{"formula": "Zr3GeO8(103) with a Pt2Si(100) overlayer", "xc": "r²SCAN+rVV10 with HSE06 band edges", "remark": "this method failed a lab check: a barrier's change between two metals on one substrate", "Schottky barrier height for electrons [eV]": 2.44, "Schottky barrier height for holes [eV]": 3.28}
{"formula": "GaAs(001)–RhGe interface", "xc": "r²SCAN with HSE06 band edges", "remark": "this method failed a lab check: a barrier's change between two contacts on one III–V crystal; this method failed a lab check: a barrier's change between two nitrides or other such compounds on Si or Ge", "Schottky barrier height for electrons [eV]": 0.725, "Schottky barrier height for holes [eV]": 0.500}
{"formula": "MgS(100) with a Ta(110) overlayer, coincidence cell 2", "xc": "r²SCAN+rVV10 with HSE06 band edges", "remark": "this method failed a lab check: a barrier's change between two metals on one substrate", "Schottky barrier height for electrons [eV]": 0.0368, "Schottky barrier height for holes [eV]": 3.80}
{"formula": "Fm-3m Al(111) on Cmcm La3TaO7(100), fit 3", "xc": "r²SCAN+rVV10 with HSE06 band edges", "remark": "this method failed a lab check: a barrier's change between two metals on one substrate", "Schottky barrier height for electrons [eV]": 3.09, "Schottky barrier height for holes [eV]": 1.83}
{"formula": "AgScO2(01-12) with an YB4(001) overlayer", "xc": "r²SCAN+rVV10 with HSE06 band edges", "remark": "this method failed a lab check: a barrier's change between two metals on one substrate", "Schottky barrier height for electrons [eV]": 1.22, "Schottky barrier height for holes [eV]": 2.30}
{"formula": "AlTaO4(010) with a Ni2In3(01-11) overlayer", "xc": "r²SCAN+rVV10 with HSE06 band edges", "remark": "this method failed a lab check: a barrier's change between two metals on one substrate", "Schottky barrier height for electrons [eV]": 1.14, "Schottky barrier height for holes [eV]": 3.85}
{"formula": "BaMgF4(010) with an Ag(110) overlayer", "xc": "r²SCAN+rVV10 with HSE06 band edges", "remark": "this method failed a lab check: a barrier's change between two metals on one substrate", "Schottky barrier height for electrons [eV]": 2.75, "Schottky barrier height for holes [eV]": 6.72}
{"formula": "cubic ZnS(110) with an YH2(110) overlayer", "xc": "r²SCAN+rVV10 with HSE06 band edges", "remark": "this method failed a lab check: a barrier's change between two metals on one substrate", "Schottky barrier height for electrons [eV]": 1.01, "Schottky barrier height for holes [eV]": 2.39}